r2SCAN+rVV10 on r2SCAN geometries run on single Tl atom inserted into an organosilicate glass network (SiCOH) with a 2:3 ratio of methyl groups to Si atoms, total cell charge 0, mean over cells of the lowest-energy site (remark: not checked against measurements; the glass is a bond-switching model) finished: formation energy with μ_Tl = E(bulk Tl) = 1.77 eV, E_sol (ref. free Tl atom) = -0.58 eV
r2SCAN+rVV10 run on bilayer of α-In2Se3-type In2S3 (fourfold side down) in AbBcA BcCaB stacking, site order: bottom to top, uppercase = anion (remark: not checked against measurements; rough, as the gap is nearly or fully closed; a layer's own planes slip at some shifts, so it may keep its form only by symmetry) finished: ΔV (top vacuum − bottom vacuum) = -3170.4 mV, transferred electron density Δn (bottom layer → top layer) = -2.42 ×10¹² cm⁻²